Computed values

K2ClBr [R-3m] by PBE => theoretical lowest direct bandgap 4.658 eV
B1 SiC by LDA => N(E) within ~0.2 eV of EF 0.152 states/eV per atom, average Fermi velocity 4.836 10⁵ m/s
Sn3N4 [P31c] by PET-OMAD-S (machine-learned potential) => softest optical mode frequency at q = 0 (negative if unstable) 62.22 cm^-1
GeCl2 [P-3m1] by LDA => volume 23 A^3/atom
ScIn2GaO6 [R3], -2% uniaxial strain along [1-100] by PBEsol => volume 12 A^3/atom
MgZn5O6 [Cm] by LDA (remark: doubtful: it includes the strain energy of another functional's geometry) => ΔEf -1.9 eV/atom
GaP by PW91 => electron band mass 0.09 mₑ [lab value: electron mass 0.35 m_e (zincblende)]
KMgBi [P4/nmm] by PBE => softest optical mode frequency at q = 0 (negative if unstable) 52.55 cm^-1
Cu4In3Sn [Pmm2] by PET-OMat-S (machine-learned potential) => softest optical mode frequency at q = 0 (negative if unstable) 46.50 cm^-1
BaCuNiAs2 [I-4m2] by MACE-MPA-0 (machine-learned potential) => volume 21 A^3/atom
TaVN2 [P-6m2] by PBEsol => N(E) within ~0.2 eV of EF 0.093 states/eV per atom
Zn7S6Se [Imm2] by MACE-MPA-0 (machine-learned potential) => B0 69 GPa
ZrI4 [P2/c] by PBE+D3(BJ) => shortest Zr–X distance (X in the first shell) 2.714 angstrom, maximum first-shell bond length around zirconium 3.029 angstrom
ZrCo2 [Fd-3m], +0.5% biaxial strain in the (001) plane by PBEsol => density 8.755 g/cm3, average nearest-neighbor distance ⟨dNN⟩ 2.543 angstrom, shortest Zr–X distance (X in the first shell) 2.814 angstrom, maximum first-shell bond length around zirconium 2.953 angstrom, ε⊥ (normal to the (001) plane) -0.481 % [lab value: unstrained ZrCo2 (Fd-3m): density 8.46 g/cm³]
AuCdSb [F-43m] by PBE => volume 25 A^3/atom
Li2PbIn [Fm-3m] by r2SCAN => volume 21 A^3/atom
BaSrRuSnO6 [I-4] by PBE => cell length a 5.742 angstrom, cell parameter along the c axis 8.240 angstrom, density 6.609 g/cm3, average nearest-neighbor distance ⟨dNN⟩ 2.155 angstrom
Sc2InGaO6 [P-3m1], +1.5% uniaxial strain along [0001] by r²SCANh => theoretical lowest direct bandgap 3.338 eV
alpha-SnO by LDA (remark: doubtful: it includes the strain energy of another functional's geometry) => energy per atom referenced to the Pmn21 structure -105.8 meV per atom
ordered PbS0.5Te0.5 [P4/nmm], at 3 GPa by PBEsol => volume 28 A^3/atom
PdSeO4 [C2/c], +3.6% shear strain between [100] and [010] by PBE => theoretical lowest direct bandgap 1.453 eV
ordered BaHg0.5Zn0.5O2 [P4/mmm] by PET-OMat-S (machine-learned potential) => softest optical mode frequency at q = 0 (negative if unstable) 50.54 cm^-1
ordered W0.5Mo0.5Te2, 2D sheet by HSE06@PBE => EA 3.2 eV
V2NP [R-3m] by rev-vdW-DF2 => volume 11 A^3/atom
TiAl [P-6m2], +2% biaxial strain in the (0001) plane by PET-OMat-S (machine-learned potential) => softest optical mode frequency at q = 0 (negative if unstable) 181.5 cm^-1
CoPtSi2 [Pm] by PET-OMat-S (machine-learned potential) => B0 183 GPa
Nb2MoReSeS7, 2D sheet, +3% biaxial strain in its plane by r2SCAN (remark: doubtful) => work function 5.7 eV
ordered MnZr0.5Ti0.5O3 [R3], +2.4% biaxial strain in the (0001) plane by RPBE (remark: not the ground state) => net spin moment 1.0 μ_B/atom
Ruddlesden-Popper Ba2SnO4 [I4/mmm], -1.5% biaxial strain in the (001) plane by rigid-ion Morse (force field) => softest optical mode frequency at q = 0 (negative if unstable) 88.38 cm^-1
Sc2O2Se [I4/mmm], at 10 GPa by HSE06 => theoretical lowest direct bandgap 3.256 eV
MoAl [Cmmm] by PET-OMAD-S (machine-learned potential) => softest optical mode frequency at q = 0 (negative if unstable) 85.03 cm^-1
Mn [Fm-3m] by PBE+SOC => B0 289 GPa [lab value: Mn (I-43m): bulk modulus 119 GPa (298 K)]